Calculated properties

Crystal, System, Theory, Remark, Result
(101) surface of α-cristobalite SiO2 with 4.9 Q³ silanols/nm², "band of the Si-O stretch of OH bonded to Hf and Si (mixed with the motion of the slab's own bonds; one mode per cell) at the reacting site before the step Hf-O-H* + SiCl4 → Hf-O-SiCl3* + HCl (earlier: HfCl4 binds at O-H and loses Cl as HCl, then H2O replaces the grafted group's Cl with OH, releasing HCl (three times)), slab model with a cell area of 1.6 nm²", r2SCAN+rVV10, -, average length of the bonds undergoing the stretching vibration 1.668 Å; Cartesian interatomic force constant along the bond 19.9 eV/Å²; relative weight of the specified vibration in the band 41 %
"Si(100)-(2×1) with coadsorbed OH and H (one pair per dimer, all OH along one edge of the dimer row)", "band of the symmetric C-H stretch of CH2 bonded to C and N (the higher in wavenumber of 2 such; one mode per cell) at the reacting site after the step O-H* + Hf(NEtMe)4 → O-Hf(NEtMe)3* + HNEtMe, slab model with a cell area of 1.2 nm²", PBEsol, the product may have lower forms, average length of the bonds undergoing the stretching vibration 1.111 Å